First-principles data

Q: What does DFT-r2SCAN give for YScIn2N4 in Cm?
A: The volume per atom is 12.9 Å³ per atom.

Task: estimate the DFT-PBE result for CuAu-I ordered InGaAs$_{2}$ (remark: without LO-TO splitting).
Answer: top zone-centre optical mode 224 cm-1

Q: What does PET-OMAD-S (machine-learned potential) give for InScO3 in C2/m (+2% biaxial strain in the (010) plane)?
A: The volume per atom is 12.9 Å³ per atom.

Q: What does DFT-PBEsol give for orthorhombic TaNi$_{3}$Cu$_{3}$Ga in No. 47?
A: The longest Ta bond length in the first coordination shell is 2.663 Å.

Q: What does GW (G0W0@PBE) give for 4H-GaN (P63mc before relaxation)?
A: The theoretical bandgap is 2.04 eV.
As measured, GaN (hexagonal, P63mc) has a band gap of 3.36 eV (300 K).

Task: estimate the DFT-r2SCAN result for rhombohedral NbTaCSi in No. 160 (under 5 GPa).
Answer: change in cell volume -2.335 %

Task: estimate the DFT-PBEsol result for rhombohedral Hf$_{2}$Ti$_{2}$CrC$_{5}$ in No. 166 ((0001) in-plane biaxial strain of +2%) (remark: doubtful).
Answer: density of states N(E) averaged over approximately E$_{F}$ ± 0.2 eV 0.314 states/eV per atom

Task: estimate the GFN1-xTB (tight binding) result for WZ InAs.
Answer: VRH shear modulus G 14.84 GPa, isotropic Young's modulus in the Voigt–Reuss–Hill (VRH) scheme 40.72 GPa, elastic constant C$_{11}$ 73.76 GPa, elastic constant C$_{12}$ 44.14 GPa, elastic constant C$_{13}$ 37.93 GPa and elastic constant C$_{33}$ 90.86 GPa
When InAs (F-43m) is measured, the shear modulus is 28 GPa and the Young's modulus is 74 GPa.

Q: What does DFT-PBE give for rhombohedral InAl$_{4}$P$_{3}$As$_{2}$ in No. 160 ((0001) in-plane biaxial strain of +2.4%)?
A: The lattice strain Δd/d$_{0}$ of the (0001) planes is -1.167 %.

Task: estimate the DFT-r2SCAN result for wurtzite BP ((0001) in-plane biaxial strain of -0.5%).
Answer: wavenumber of the lowest-lying optical phonon at the Brillouin zone centre (negative if imaginary) 225.1 cm-1

Task: estimate the DFT-PBEsol result for rhombohedral Ca$_{2}$Hg$_{3}$Ge in No. 166 (ε_[11-20] = +1%, uniaxial).
Answer: density of states N(E) averaged over approximately E$_{F}$ ± 0.2 eV 0.456 states/eV per atom, strain-induced change in total energy 0.850 meV/atom and uniaxial stress (tension positive) 0.985 GPa

Task: estimate the DFT-PBE result for orthorhombic Sr$_{3}$Ru$_{2}$SnO$_{9}$ in No. 65.
Answer: magnetization M 0.28 μB per atom